VIn2O5 [Pnma, orthorhombic]; DFT-r2SCAN; density: 6.40 g/cm³; energy above competing phases: 9 meV/atom; cohesive energy: 5.10 eV/atom; vs experiment: density = 6.52 g/cm³ (single crystal, measured density)
Fe6Ge2Si [P-62m, hexagonal]; DFT-r2SCAN; bulk modulus: 175 GPa